Computed values

RbAsP2O8 (space group No. 147) was studied in r²SCAN shifted to the HSE06 gap, where its onset of direct absorption at 1 per μm equals 5.77 eV, its calculated onset above band gap equals 0.29 eV, its onset of direct absorption at 10 per μm equals 5.92 eV, its direct absorption at 589 nm equals 0.00 per μm and its efficiency of an ideal solar cell 0.5 μm thick by direct absorption equals 0.0 %.
CsAcZnO3 (space group No. 11) was studied in r²SCAN + spin-orbit coupling, where its valence spin splitting equals 0.00 meV, its valence spin splitting coefficient α equals 0.00 eV Å, its conduction spin splitting equals 0.00 meV and its conduction spin splitting coefficient α equals 0.00 eV Å.
Li2CaPbF8 (space group No. 82) was studied in r²SCAN shifted to the HSE06 gap, where its refractive index at long wavelengths equals 1.54, its electronic permittivity equals 2.39, its refractive index at 589 nm equals 1.56, its birefringence at long wavelengths equals 0.024, its birefringence at 589 nm equals 0.027 and its Abbe number equals 45.
BaBe2(BO3)2 (space group Fddd) was studied in r2SCAN, where its bulk modulus equals 95 GPa.
Within r2SCAN, CaZnAs2 (space group No. 129) is found to have a plasma frequency of 4.74 eV, a rms Fermi velocity of 9.29 ×10⁵ m/s, a resistivity times mean free path of 29.4 ×10⁻¹⁶ Ω m², a lowest plasma frequency of 0.61 eV, a highest plasma frequency of 5.79 eV and a resistivity times mean free path along best axis of 20.4 ×10⁻¹⁶ Ω m².
Within r2SCAN, K3Na3ZnF8 (space group R-3m) is found to have a hole mass (in the ab plane) of 22 m_e.
Within r²SCAN+rVV10, TiSnTe3 (space group Pnma) is found to have a states at the Fermi level of 0.11 per eV per atom.
SrIrF6 (space group No. 2) was studied in r2SCAN, where its other spins edge below the valence band top equals 0.25 eV and its other spins edge above the conduction band bottom equals 2.60 eV.
Within HSE06, CdPa2NpO8 (space group I-4m2) is found to have a calculated band gap of 3.3 eV.
Within r2SCAN, CuScHfSe4 (space group No. 74) is found to have a formation energy of -1.4 eV/atom.
Rb2USe3S (space group No. 71) was studied in r²SCAN+rVV10, where its formation energy equals -1.4 eV/atom.
Within r²SCAN+rVV10, HfSiTe4 (space group No. 36) is found to have a hole mass (along c) of 0.39 m_e, a hole mass (along b) of 0.55 m_e and a hole mass (along a) of 0.93 m_e.
Within r2SCAN, Mo2Ga (space group I4/mmm) is found to have a unscreened plasma energy of free electrons of 5.10 eV, a least unscreened plasma energy over polarisations of 4.85 eV, a lowest plasmon of 16.55 eV, a sunlight absorbed by an opaque piece of 46 %, a daylight through a 10 nm film of 16 % and a width of hyperbolic range of 0.00 eV.
HgCdCl2 (space group R-3m) was studied in r²SCAN+rVV10, where its electrons per atom (filled shells, Hg 5d) equals 10, its band centre from the valence band top (filled shells, Hg 5d) equals -4.68 eV, its electrons per atom (filled shells, Cd 4d) equals 10, its band centre from the valence band top (filled shells, Cd 4d) equals -9.05 eV, its electrons per atom (filled shells, Cl 3p) equals 5.6 and its band centre from the valence band top (filled shells, Cl 3p) equals -4.11 eV.
InSn3Te4 (space group No. 123) was studied in r²SCAN+rVV10, where its mean Bader basin volume (In) equals 24.1 Å³, its mean Bader basin volume (Sn) equals 25.5 Å³ and its mean Bader basin volume (Te) equals 37.3 Å³.
Sc2Cd2C (space group No. 166) was studied in r2SCAN, where its states at the Fermi level equals 0.53 per eV per atom.
Ag2VF7 (space group No. 15) was studied in r2SCAN, where its volume equals 14 Å³/atom.
CoRhZnSn (space group No. 216) was studied in r2SCAN, where its formation energy equals -0.2 eV/atom.
Cs3GeTe3 (space group C2/c) was studied in r²SCAN+rVV10, where its band centre from the valence band top (filled shells, Te 5s) equals -9.78 eV, its electrons per atom (filled shells, Te 5p) equals 4.8 and its band centre from the valence band top (filled shells, Te 5p) equals -1.03 eV.
Cs2RbSnSb2 (space group No. 72) was studied in r²SCAN+rVV10, where its states at the Fermi level equals 0.36 per eV per atom.
Within r²SCAN+rVV10, Na2AlBr5 (space group No. 63) is found to have an electron mass (along c) of 0.44 m_e, an electron mass (along a) of 0.47 m_e and an electron mass (along b) of 0.65 m_e.
YSc5Au6 (space group Immm) was studied in r2SCAN, where its electrons per atom (filled shells, Y 4d) equals 2.3, its band centre from the Fermi level (filled shells, Y 4d) equals -2.68 eV, its electrons per atom (filled shells, Sc 3d) equals 1.8, its band centre from the Fermi level (filled shells, Sc 3d) equals -2.40 eV, its electrons per atom (filled shells, Au 5d) equals 9.6 and its band centre from the Fermi level (filled shells, Au 5d) equals -5.17 eV.
WRhPt (space group No. 107) was studied in r2SCAN, where its nearest neighbours (W–Rh) equals 2.67 Å and its nearest neighbours (Pt–Pt) equals 2.76 Å.
Within r2SCAN, Sr3Pd2Au (space group No. 65) is found to have a volume of 26 Å³/atom.
Within r2SCAN, Sc2IrPt3Ge4 (space group No. 115) is found to have a mean Bader charge (Sc) of 1.67 e, a mean Bader charge (Ir) of -0.87 e, a mean Bader charge (Pt) of -1.25 e and a mean Bader charge (Ge) of 0.32 e.
Within r2SCAN, BaCa2RuO5 (space group Immm) is found to have a log moment slope with log volume of 0.14 and a hydrostatic bulk modulus of 131 GPa.
Within r2SCAN, YMnIr (space group No. 74) is found to have an absorption of a small sphere in water (400 to 700 nm) of 14 μm²/μm³ and an absorption of a small sphere in water (700 to 1350 nm) of 5.1 μm²/μm³.
Ba4CdIn (space group No. 123) was studied in r2SCAN, where its plasma frequency equals 2.62 eV, its rms Fermi velocity equals 4.47 ×10⁵ m/s, its resistivity times mean free path equals 33.6 ×10⁻¹⁶ Ω m², its lowest plasma frequency equals 1.26 eV, its highest plasma frequency equals 3.08 eV and its resistivity times mean free path along best axis equals 24.7 ×10⁻¹⁶ Ω m².
Within r2SCAN, Rh2ZrSi (space group No. 63) is found to have a plasma frequency of 3.68 eV, a rms Fermi velocity of 3.83 ×10⁵ m/s, a resistivity times mean free path of 15.5 ×10⁻¹⁶ Ω m², a lowest plasma frequency of 2.82 eV, a highest plasma frequency of 4.74 eV and a resistivity times mean free path along best axis of 10.1 ×10⁻¹⁶ Ω m².
Within HSE06, Sr2TmBiO6 (space group No. 148) (remark: 4f levels left out) is found to have a calculated band gap of 3.8 eV.
BaSrTaN3 (space group C2/c) was studied in r2SCAN, where its mean electron effective mass equals 0.64 m_e.
CaLaGa3 (space group Cmcm) was studied in r2SCAN, where its formation energy equals -0.7 eV/atom.